BaLaGa3O7 [#35] by r2SCAN -> computed logarithmic volume derivative of the minimum direct bandgap -2.89 eV, bulk modulus −V(∂P/∂V) 105 GPa
BaCa2Y6O12 [#174] by r2SCAN -> computed logarithmic volume derivative of the minimum direct bandgap -5.03 eV, bulk modulus −V(∂P/∂V) 125 GPa
Sn2SeS [Pmc21] by r2SCAN+rVV10 -> computed logarithmic volume derivative of the minimum direct bandgap 4.47 eV, bulk modulus −V(∂P/∂V) 29.9 GPa
ZnGa2SiAs4 [#121] by r2SCAN -> computed logarithmic volume derivative of the minimum direct bandgap -7.62 eV, bulk modulus −V(∂P/∂V) 74.7 GPa
alpha-CuMoO4 [P-1] by r2SCAN -> computed logarithmic volume derivative of the minimum direct bandgap 3.98 eV, slope of ln(magnetic moment) vs. ln(volume) 0.08, bulk modulus −V(∂P/∂V) 47.7 GPa; vs measured: CuMoO4 (γ, P-1): bulk modulus 62 GPa (second-order Birch-Murnaghan fit, B' fixed at 4, high-pressure powder XRD)
La2Ti3O9 [#4] by r2SCAN -> computed logarithmic volume derivative of the minimum direct bandgap 2.12 eV, bulk modulus −V(∂P/∂V) 78.7 GPa
Ag6InF12 [#148] by r2SCAN -> computed logarithmic volume derivative of the minimum direct bandgap -0.76 eV, slope of ln(magnetic moment) vs. ln(volume) 0.16, bulk modulus −V(∂P/∂V) 64.3 GPa
C12H10N2O7S2Zn2 [#2] by r2SCAN+rVV10 -> computed logarithmic volume derivative of the minimum direct bandgap -1.60 eV, bulk modulus −V(∂P/∂V) 19.6 GPa